Calculations on TaTi3Mo5 (Cm) with DFT-r2SCAN yield a crystallographic density D_x of 9.220 g/cm^3, an avg. NN distance r_NN of 2.665 Å, a cell length a of 9.491 Å, a b lattice parameter of 4.567 Å, a c-axis lattice parameter of 8.183 Å and a β (conventional cell) of 125.2 degrees.
Calculations on tetragonal InMg2Pt2Zn (P-4m2, #115) with DFT-r2SCAN yield a crystallographic density D_x of 8.663 g/cm^3, an avg. NN distance r_NN of 2.669 Å, an average distance from In to its 4 nearest neighbors of 2.720 Å and an average distance from Zn to its 4 nearest neighbors of 2.643 Å.